Computed values

gas-phase reaction InMe2(NiPr2) → InMe2 + NiPr2 by a collision-limit estimate on ωB97M-V//PBE0-D3(BJ) (remark: not checked against measurements) -> upper-bound log10 k(p→∞) at 400 °C, with k in s⁻¹ 0.1
gas-phase reaction Ca(Me-amd)2 → Ca(Me-amd) + Me-amd, Me-amd: N,N'-dimethylacetamidinato by a collision-limit estimate on CCSD(T)//PBE0-D3(BJ) (remark: not checked against measurements; the program warned about an electronic state) -> upper-bound log10 k(p→∞) at 200 °C, with k in s⁻¹ -26.5, upper-bound log10 k(p→∞) at 300 °C, with k in s⁻¹ -18.3, upper-bound log10 k(p→∞) at 400 °C, with k in s⁻¹ -12.5
gas-phase reaction ZrCpBr3 → ZrCpBr2 + Br by a collision-limit estimate on CCSD(T)//PBE0-D3(BJ) (remark: not checked against measurements) -> upper-bound log10 k(p→∞) at 200 °C, with k in s⁻¹ -26.3, upper-bound log10 k(p→∞) at 300 °C, with k in s⁻¹ -18.8, upper-bound log10 k(p→∞) at 400 °C, with k in s⁻¹ -13.5
gas-phase reaction W(CO)5(PF3) → W(CO)4(PF3) + CO by a collision-limit estimate on ωB97M(2)//PBE0-D3(BJ) (remark: not checked against measurements) -> upper-bound log10 k(p→∞) at 200 °C, with k in s⁻¹ -3.6, upper-bound log10 k(p→∞) at 300 °C, with k in s⁻¹ 0.3, upper-bound log10 k(p→∞) at 400 °C, with k in s⁻¹ 2.9
gas-phase reaction ZrEt(OMe)3 → Zr(OMe)3 + Et by a collision-limit estimate on CCSD(T)//PBE0-D3(BJ) (remark: not checked against measurements) -> upper-bound log10 k(p→∞) at 400 °C, with k in s⁻¹ -1.6
the gas-phase reaction PtBr → Pt + Br by a collision-limit estimate on CCSD(T)//PBE0-D3(BJ) (remark: not checked against measurements; spin-orbit coupling is treated only roughly; a ground state's spin is unsure; the program warned about an electronic state) -> upper-bound log10 k(p→∞) at 200 °C, with k in s⁻¹ -13.6, upper-bound log10 k(p→∞) at 300 °C, with k in s⁻¹ -8.7, upper-bound log10 k(p→∞) at 400 °C, with k in s⁻¹ -5.2
gas-phase reaction Ta(OH) → Ta + OH by a collision-limit estimate on CCSD(T)//PBE0-D3(BJ) (remark: not checked against measurements; spin-orbit coupling is treated only roughly; a large T1 diagnostic; the program warned about an electronic state) -> upper-bound log10 k(p→∞) at 200 °C, with k in s⁻¹ -34.9, upper-bound log10 k(p→∞) at 300 °C, with k in s⁻¹ -26.1, upper-bound log10 k(p→∞) at 400 °C, with k in s⁻¹ -19.8
gas-phase reaction TiCpCl3 → TiCl3 + Cp by a collision-limit estimate on ωB97M(2)//PBE0-D3(BJ) (remark: not checked against measurements) -> upper-bound log10 k(p→∞) at 200 °C, with k in s⁻¹ -16.7, upper-bound log10 k(p→∞) at 300 °C, with k in s⁻¹ -10.4, upper-bound log10 k(p→∞) at 400 °C, with k in s⁻¹ -6.0